Simulation summary

| Compound | Space group | System | Functional | Remark | Result |
|---|---|---|---|---|---|
| 4H-SiC | P63mc | interstitial F, 4H polytype, charge -1, C3v symmetry, local vibrational mode: the 2nd highest of 2 found about its light atoms, mostly of atoms other than the defect's F, 2-fold degenerate, in a phonon gap | RPBE at r2SCAN's lattice | its lab check passed, but had no case like this; further local modes may be missing | harmonic wavenumber 703 cm-1 |
| CH2NH2(a) → CH2(a) + NH2(a) on the molybdenum (321) surface | - | - | r2SCAN+rVV10//rev-vdW-DF2 | the same calculation in rev-vdW-DF2 missed its lab check | activation barrier from the adsorbed reactant 0.76 eV |
| interstitial oxygen in an m-HfO2(010) stack contacted on both sides by TiN(001) electrodes | - | distance to the outermost electrode plane 2.1 Å, interface 1, sheet density 9.4×10¹³ cm⁻² | HSE06 hybrid DFT | one site in one model; the defect moves or rebonds away from this site; includes another atom's leaving its site; includes a wider rearrangement of the stack; not checked against measurements | formation energy at the electrode's Fermi level (against O2 molecules) -5.86 eV |
| amorphous InGaZnO4 quenched at 270 K/ps | - | O atom (bonded to 2 In and 2 Ga; 2.79 Å from the defect) at an O vacancy (charge 0; the missing O was bonded to 2 In and 1 Ga; nearest metals In at 1.7 Å, In at 2.1 Å, Ga at 2.4 Å, Ga at 3.1 Å and Ga at 3.4 Å) | r2SCAN meta-GGA | not checked against measurements; a learned potential made the glass; the structure isn't a minimum in HSE06; with the core hole its sign may differ | initial-state O 1s binding-energy shift (relative to its element's mean in the defect-free film) 0.31 eV; initial-state O 1s binding-energy shift (relative to the same atom without the defect) 0.31 eV |
| IrAl | Pm-3m | Cl on Al's site | RPBE + defect scattering theory | not checked against measurements; may not be converged with the cell's size; spin-orbit coupling would change it | residual resistivity in the dilute limit 17.0 μΩ cm per at.% |
| gas-phase reaction PtCp2 + H2O → PtCp(OH) + CpH | - | - | ωB97M-V//PBE0-D3(BJ) | not checked against measurements; the saddle lies below the separated products; the barrier from the reactants' complex may be much higher | activation enthalpy at 298 K (one step, from separated reactants) 56.0 kJ/mol; Gibbs energy of activation at 298 K and 1 bar (one step, from separated reactants) 102 kJ/mol; Gibbs energy of activation at 500 K and 1 bar (one step, from separated reactants) 133 kJ/mol; Gibbs energy of activation at 700 K and 1 bar (one step, from separated reactants) 164 kJ/mol |
| diamond cubic Si | Fd-3m | As on Si's site next to interstitial C, charge -1, atom: C with 2 Si at 1.81 to 1.82 Å and 1 As at 1.88 Å, part of the defect | HSE06 ΔSCF on r2SCAN geometries | such values missed their lab check; one k-point can split like atoms by about 0.3 eV | core-level C 1s binding-energy shift (relative to C on Si's site at charge 0) -2.71 eV |
| P42/nmc-phase ZrO2 whose cation sites are 6.25% Fe and whose O sites are 1.56% vacant, the vacancies compensating the dopant | - | relaxed lattice parameters and positions (zero stress), one Zr30Fe2O63 SQS, no configurational averaging | r2SCAN+rVV10 | this method missed its lab check | energy relative to the polar Pca21 phase 5.9 meV per formula unit |